## MgZn$_{3}$O$_{4}$(010) (Amm2), 3.9 Å film
DFT (PBEsol) results
remark: doubtful: the cell's symmetry or starting geometry may have kept it from a lower structure
surface energy: 2.87 J/m²